First-principles data

crystal, case, method, remark, mean energy of the majority-spin V d level in the valence band (above the valence band edge) [eV], bottom of the majority-spin V d level in the valence band (above the valence band edge) [eV], top of the majority-spin V d level in the valence band (above the valence band edge) [eV], filling of the majority-spin V d level in the valence band [%], share on V of the majority-spin V d level in the valence band [%]
2H polytype of MoSe2 (P63/mmc) with vanadium replacing 12.5% of the molybdenum (2.0×10²¹ dopant atoms per cm³), "non-SOC calculation, bulk layered phase, ordered array of charge-neutral dopants, undoped lattice constants from r2SCAN+rVV10", TASK on r2SCAN+rVV10 geometries, not checked against measurements, -0.880, -1.19, -0.250, 98, 31